DFT results

Task: estimate the r2SCAN result for a Zn atom (bonded to 5 O at 1.97 to 2.42 Å) in a-InGaZnO₄ obtained at a quenching rate of 3 K ps⁻¹ (quenched, defect-free, sample ID 3) (remark: such values missed their lab check; a learned potential made the glass).
Answer: ⁶⁷Zn quadrupole coupling constant (C_Q) 20.8 MHz and asymmetry parameter η of the electric field gradient tensor 0.85